[r2SCAN] chalcopyrite silver aluminum disulfide (space group No. 122): formation energy from the elements = -0.9 eV per atom
[r2SCAN+rVV10] TlYTe2 (space group No. 166): formation energy from the elements = -1.2 eV per atom